non-crystalline In-Ga oxide of metal composition In:Ga = 3:1, In atom (bonded to 5 O; 3.02 Å from the defect) at an O vacancy holding two H (charge 0; as two H on metals; the missing O was bonded to 1 In and 2 Ga; nearest metals Ga at 1.9 Å, Ga at 2.0 Å, In at 2.3 Å, In at 3.2 Å and Ga at 3.2 Å)
functional: LAK on r²SCAN geometries
remark: such values missed their lab check, which had only other elements; a learned potential made the glass; the sign means little, as η is near 1
¹¹⁵In quadrupole coupling C_Q (eQV_zz/h): 186 MHz

Pt (Fm-3m, No. 225), H adatom on the (111) surface, vicinal face: (557) (unreconstructed), step type: A (close-packed, square microfacet), terrace width: 13.6 Å, step length per H: 8.3 Å, site: mid-terrace, coordination: 1 terrace Pt
functional: PBEsol
remark: converged only to about 0.04 eV
WF shift vs. the pristine surface: -0.06 eV

cubic BAs, boron monovacancy, N↑ − N↓ equivalent to 2 μB at q = -1 and 1 μB at q = -2
functional: r²SCAN
remark: the spin is unsure; this method missed its lab check
trap level E_t − E_v (−1/−2): 0.89 eV
trap depth E_c − E_t (−1/−2): 0.49 eV

clean Mo(110) surface, reaction MoO2Br2 → MoO2Br* + Br* at a full inhibitor layer of (dimethylamino)trimethylsilane (bound by SiMe3(NMe2) → SiC5H14N* + ½ H2; 2.0 per nm²), 1.54 nm² slab cell, gas phase at 10 Pa
functional: transition-state theory on optB88-vdW//r²SCAN+rVV10
remark: not checked against measurements; its electronic state is in doubt; other bonds change too; the inhibitors move aside, over an unknown barrier; with estimated vibrations
Arrhenius activation energy for reaction from the adsorbed state (400 °C): 0.73 eV
lg(k/s⁻¹) for the reaction starting from the adsorbed state, 400 °C: 7.7
lg(k_rev/s⁻¹), T = 400 °C: 7.8
log10(r_fwd / s⁻¹) per site at 400 °C, reverse reaction neglected: 4.1